Calculated properties

adsorbed CH3C(C)CH2 on the Al-terminated γ-TiAl(110) surface
functional: r2SCAN+rVV10//rev-vdW-DF2
remark: the same calculation in rev-vdW-DF2 missed its lab check; the slab's lower magnetic state isn't used
formation energy relative to CH4(g) and H2(g): 4.02 eV

N(CH3)2/Al3Ti(110) adlayer system with Al termination, surface cell area 1.4 nm²
functional: r2SCAN+rVV10//rev-vdW-DF2
remark: not checked against measurements; lies above a mixture of thinner and denser layers in rev-vdW-DF2
mean formation energy per adsorbate at 5.0 per nm², referenced to CH4(g), NH3(g) and H2(g): 1.43 eV

Si vacancy near the pseudomorphic Si0.75Ge0.25/Si(001) interface, 4.8 Å into the Si0.75Ge0.25 from interface 1, site bonded to 4 Si
functional: HISS
remark: one site in one model; a metastable level in HSE06; the defect moves or rebonds away from this site; includes a wider rearrangement of the stack; the same calculation in HSE06 missed its lab check
trap energy ET − EV for the +1/0 transition, with respect to the Si0.75Ge0.25 valence band: 0.04 eV

gas-phase reaction SnF4(NH3) → SnF4 + NH3
functional: r2SCAN-D4//PBE0-D3(BJ)
remark: not checked against measurements
bond-breaking enthalpy at 298 K: 120.3 kJ mol⁻¹

molecular O2 trapped interstitially in an amorphous In/Ga/Zn oxide, In:Ga:Zn = 1:4:1, site: beside a void, form at q = 0: triplet O2, metal bonds: none on either O
functional: DFT-r2SCAN
remark: a learned potential made the glass; not checked against measurements, and a related check on crystals missed; one site in one model
transition level (0/2-) below Ec: 0.64 eV
acceptor level (0/-) below Ec: 0.74 eV
double acceptor level (-/2-) below Ec: 0.54 eV

an isolated pair of neutral Nb and Au atoms, lowest electronic state found, classical scattering by the repulsive part of the potential, by centre-of-mass energy
functional: scalar-relativistic ωB97M-V
remark: not checked against measurements
σm at 100 eV: 5.15 Å²
σm at 300 eV: 3.40 Å²
σm at 1000 eV: 2.01 Å²
σm at 3000 eV: 1.12 Å²

removal of one chlorine atom from an isolated WCl5(SH) molecule to leave WCl4(SH)
functional: PBE0-D3(BJ)//ωB97X-D3(BJ)
remark: not checked against measurements
bond dissociation energy (BDE) at 0 K: 1.85 eV

amorphous Al2O3 with 7.2 OH/nm², reaction SiH2Cl2 → SiH2Cl* + Cl*, 1.11 nm² supercell, gas pressure 10 Pa
functional: transition-state theory on HSE06-D3(BJ)//r2SCAN+rVV10
remark: r2SCAN+rVV10 missed its lab check on sticking probabilities; includes a surface proton's move; one patch of a glass that a learned potential made; other bonds change too; the slab has a lower form; with estimated vibrations
log10[k(250 °C)/s⁻¹] for the adsorbed precursor state reacting: 7.7

H at the coincidence interface of Cu(111) with Ta-terminated WC-type TaN(0001), one solute atom per 0.66 nm², matched at 4:3 surface cells, rotated by 30°, TaN strained by -0.6% and -0.6%
functional: DFT-PBEsol
remark: the same calculation in r2SCAN missed its lab check; an idealized interface, with no sites tried inside the TaN; the conductor would break within itself first
Δ(2γ_int) per solute atom in the Rice-Wang model, solute on the TaN fracture surface (negative = embrittling): -1.15 eV

HfN (Fm-3m, No. 225), vacancy-mediated migration of gold, replacing nitrogen, with a nitrogen-site vacancy as its partner
functional: optB86b-vdW on r2SCAN geometries
remark: not checked against measurements
impurity–vacancy binding energy (positive if attractive): 0.16 eV

TaF5···HCl precursor complex on the gas-phase protolysis pathway to TaClF4 + HF, spin multiplicity 1
functional: ωB97X-D3(BJ)
hydrogen–fluorine distance for the bond that the reaction forms: 2.49 Å
Mayer bond order (MBO) of the H–F bond created during the reaction: 0.00

the reaction CH3C(CH)OH* → CH3C(CH)O* + H* on Ir(211)
functional: r2SCAN+rVV10//rev-vdW-DF2
remark: the same calculation in rev-vdW-DF2 missed its lab check; the barrier may be too low, as DFT didn't follow the whole path
activation barrier relative to the adsorbed reactant: 0.55 eV

amorphous form of InGaZnO4, Ga atom (bonded to 4 O; 2.65 Å from the defect) at an O vacancy (charge 0; the missing O was bonded to 1 In, 1 Ga and 2 Zn; nearest metals In at 1.7 Å, Zn at 1.9 Å, Zn at 2.1 Å, Ga at 2.6 Å and In at 3.3 Å)
functional: DFT-r2SCAN
remark: not checked against measurements; a learned potential made the glass; with the core hole its sign may differ
initial-state chemical shift of the Ga 1s binding energy from its mean in the defect-free film: 0.37 eV
initial-state Ga 1s core-level binding energy shift relative to the same atom in the defect-free structure: 0.12 eV

the reaction iPr-dad* → CH3CH(CH2)NCHCHNCH(CH3)CH3* + H* on Ni-terminated δ-Ni2Si(100) (axes b < a < c), iPr-dad: 1,4-diisopropyl-1,4-diazabutadiene
functional: harmonic transition-state theory on RPBE//rev-vdW-DF2
log10 k_fwd (s⁻¹) at 200 °C: 0.9
log10 k_fwd (s⁻¹) at 300 °C: 2.9
log10 k_fwd (s⁻¹) at 400 °C: 4.3
log10 of the reverse rate coefficient in s⁻¹ per surface site at 300 °C, for unit coverages of the reacting species: 7.1
log10 of the reaction probability per incident gas molecule at 300 °C: -14.5

HfO2/nitrided SiO2 on Si(001), mean line of the regular Si atoms inside the amorphous SiO2 on the channel's lower face in a stack
functional: r2SCAN ΔSCF on HSE06 geometries
remark: one small model of the interface; the frozen core made Si's shifts 12% too large in test molecules; includes this model's interface dipole
Si 2p BE shift (reference: mean Si⁰ peak position inside the Si layer): 3.86 eV

CuAu-type In0.5Ga0.5As, hafnium in an interstitial position, ordered alloy, lowest-energy configuration along the migration path
functional: DFT-r2SCAN
remark: a rival form or path lies close; not checked against measurements
minimum principal component of the elastic dipole tensor, charge state +2, Fermi level at the valence band maximum (positive for expansion): 9.0 eV
elastic dipole P_mid (intermediate eigenvalue, positive for outward expansion of the crystal), charge +2, EF = VBM: 15.4 eV
maximum eigenvalue of the elastic dipole tensor Pij for q = +2 and EF = E_VBM (positive = expansive): 17.5 eV

amorphous In-Ga-Zn oxide (In:Ga:Zn = 3:1:1), O atom (neighbours Ga at 1.86 Å (which has 4 O), In at 2.09 Å (5 O), In at 2.17 Å (6 O), In at 2.60 Å (6 O)), defect-free, quenched sample 3
functional: r2SCAN ΔSCF
remark: not checked against measurements; a learned potential made the glass
O 1s XPS binding energy shift vs. the mean over O atoms in the defect-free film: 0.09 eV

gas-phase dissociative electron attachment e⁻ + PCl2(NHMe) → PCl(NHMe) + Cl⁻
functional: PBE0-D3(BJ)//ωB97X-D3(BJ)
remark: not checked against measurements
thermochemical threshold at 0 K: -0.03 eV

a free-standing (101) film of 4 cation layers cut from anatase (I41/amd) TiO2, at -2% biaxial strain, bare
functional: HSE06 on r2SCAN+rVV10 geometries
remark: not checked against measurements; the k-mesh can miss a band edge
ionisation energy I (mean of top and bottom faces): 8.43 eV
electron affinity E_vac − EC (avg. of both sides): 4.44 eV
calculated electronic band gap (counting any surface states): 4.00 eV

the gas-phase reaction Nb(CF3)Cl4 → NbCl4 + CF3
functional: a collision-limit estimate on CCSD(T)//PBE0-D3(BJ)
remark: not checked against measurements
log10 of the upper limit to the high-pressure-limit rate constant (s⁻¹) at 200 °C: 3.3
log10 of the upper limit to the high-pressure-limit rate constant (s⁻¹) at 300 °C: 6.0
log10 of the upper limit to the high-pressure-limit rate constant (s⁻¹) at 400 °C: 7.9

layer of (001)-oriented m-HfO2 with an amorphous SiO2 underlayer, Si atom (bonded to 4 O at 1.59 to 1.66 Å; 1.5 Å from the defect's centre; 1.0 Å into the amorphous SiO2 from the interface) at an O vacancy (charge +2; 0.2 Å into the monoclinic HfO2 from the interface) in a stack
functional: HSE06 ΔSCF
remark: atoms' shifts narrowly missed their lab check; one small model of the interface; includes a wider rearrangement of the stack; atoms move off their sites; the defect has rebonded away from its first site; not converged with the cell's size; the frozen core made Si's shifts 12% too large in test molecules
Si 2p core-electron binding energy shift (ΔCEBE), zeroed at the interior average of the amorphous SiO2 film without the defect: 0.07 eV

an antiparallel bilayer of SnS2 midway between AbC AcB and AbC BaC stacking, sites lettered from the bottom, anions in capitals, doped by two symmetric gates, carriers at 300 K, atoms held fixed
functional: rev-vdW-DF2 with spin-orbit coupling
remark: not checked against measurements
electronic free energy relative to AbC AcB stacking with 3×10¹³ electrons per cm²: 17.23 meV per unit cell

α-quartz SiO2 (P3221), C on Si's site next to F on O's site, charge +1, atom: F with 1 Si at 1.60 Å, part of the defect
functional: DFT-r2SCAN
net Bader charge on F in the ground state: -0.84 e

polar orthorhombic HfO2 doped with 6.25% Ce (cation-site basis), dopant-ordered by filling adjacent cation planes perpendicular to the Pca2_1 c axis in turn, σ = 0, Hf30Ce2O64 cell, uniform +P → tetragonal → −P switching
functional: DFT-r2SCAN
remark: the same calculation in r2SCAN+rVV10 missed its lab check; real films switch at far lower fields
ideal coercive field from the steepest point of the switching energy profile, forward: 16.1 MV/cm
intrinsic Ec from the steepest slope of the path (backward): 16.4 MV/cm